First-principles data

We ran r2SCAN meta-GGA on trigonal Cd1 Mg1 O4 Zn2 (P3m1, no. 156) (P3m1 order with 10% unlike pairs) and found that its calculated VBM–CBM gap is 0.70 eV. When tetragonal Cu1 O2 Zn1 (P4mm, no. 99) is calculated with rev-vdW-DF2, the ρ_calc is 5.524 g/cm^3, the mean nearest-neighbour distance is 1.969 Å, the unit-cell parameter a is 3.869 Å, the c-axis length is 3.231 Å and the mean Cu-site bond distance (CN = 4) is 1.953 Å. We ran GGA-PBEsol on a sheet of Hf2ZrS3Se3 and found that its unit-cell parameter a is 3.664 Å, its lattice parameter b is 19.01 Å, its mean nearest-neighbour distance is 2.566 Å, its thickness between the outermost atoms is 3.196 Å, its shortest bond length from Hf to its first coordination sphere is 2.510 Å and its longest Hf–X distance (X = first-shell neighbor) is 2.669 Å. When rhombohedral Au2 In3 Sb1 (R3m, no. 160) is calculated with GGA-PBE, the electronic DOS in a window of about ±0.2 eV centered on the Fermi energy is 0.407 states/eV per atom. We ran PW91 on AgIn2Sn2 (I4mm) (-2.25% biaxial strain in the (001) plane) and found that its electronic DOS in a window of about ±0.2 eV centered on the Fermi energy is 0.456 states/eV per atom. We ran GGA-PBEsol on KNa3Ga6 (I4mm) (-1.5% biaxial strain in the (001) plane) and found that its calculated VBM–CBM gap is 0.00 eV. When ZnHgSeTe (Pmm2) (on the lattice of CdHgSeTe) is calculated with GGA-PBE, the B_0 is 24 GPa. When orthorhombic As1 Ga1 In1 P1 (Pmm2, no. 25) (+1.5% biaxial strain in the (001) plane) is calculated with GGA-PBE (remark: without LO-TO splitting), the highest-frequency Γ mode without LO–TO splitting is 299 cm⁻¹. When hexagonal Mo3 N5 W2 (P6̄m2, no. 187) (+0.8% biaxial strain in the (0001) plane) is calculated with PET-MAD-S 1.6 (machine-learned potential), the atomic volume is 10.2 A^3/atom. We ran GGA-PBEsol on chalcostibite-type copper antimony diselenide (remark: doubtful) and found that its CBM effective mass is 0.25 m_0. We ran GGA-PBE on tetragonal Hf2 N5 Ti3 (I4/mmm, no. 139) (+3.6% uniaxial strain along [001]) and found that its unit-cell parameter a is 3.089 Å, its c-axis length is 22.66 Å, its ρ_calc is 8.766 g/cm^3, its mean nearest-neighbour distance is 2.153 Å, its shortest bond length from N to its first coordination sphere is 2.093 Å and its longest N–X distance (X = first-shell neighbor) is 2.457 Å. We ran HSE06@PBE on orthorhombic Ge1 O8 Si3 (Fmm2, no. 42) (at 3 GPa) and found that its calculated minimum direct band gap is 6.833 eV. We ran GW (G0W0 from PBE) on Na3As-type trilithium phosphide and found that its calculated VBM–CBM gap is 1.49 eV. We ran GGA-PBEsol on orthorhombic Si7 Sn1 (Amm2, no. 38) (+2% biaxial strain in the (001) plane) and found that its atomic volume is 22.1 A^3/atom. We ran PET-OMat-S (machine-learned potential) on monoclinic Al1 As3 Ga2 (Cm, no. 8) and found that its atomic volume is 23.7 A^3/atom. We ran rev-vdW-DF2 on trigonal C3 Si2 Sn3 (P3m1, no. 156) and found that its electronic DOS in a window of about ±0.2 eV centered on the Fermi energy is 0.189 states/eV per atom. We ran GGA-PBE on trigonal Ge7 Sn1 (P3m1, no. 156) and found that its formation energy per atom is 0.04 eV atom⁻¹. When a sheet of Se1 Te1 W1 (+2.4% biaxial strain in its plane) is calculated with r2SCAN+rVV10, the electron affinity is 4.03 eV. We ran r2SCAN meta-GGA on oldhamite (calcium monosulfide) (at 1.5 GPa) and found that its calculated minimum direct band gap is 3.598 eV. In experiments on CaS (Fm-3m) at ambient pressure, the smallest direct gap is 5.3 eV. When metallic silver is calculated with GGA-PBEsol, the elastic constant C44 is 53.49 GPa. In experiments on Ag (Fm-3m), the C44 is 46.1 GPa (fcc, 298 K). When trigonal lanthanum aluminium oxide (P3m1, no. 156) is calculated with SCAN, the CBM effective mass is 0.59 m_0. We ran HSE06@PBE on cubic K2 Nb1 O6 Sb1 (Fm3̄m, no. 225) and found that its calculated VBM–CBM gap is 3.88 eV. When α-lithium aluminium oxide (R3̄m, no. 166) (+1.5% biaxial strain in the (0001) plane) is calculated with GW (G0W0 from PBE), the calculated VBM–CBM gap is 8.78 eV. When ScInAl2As4 (P4/mmm) is calculated with GGA-PBEsol, the atomic volume is 19.9 A^3/atom.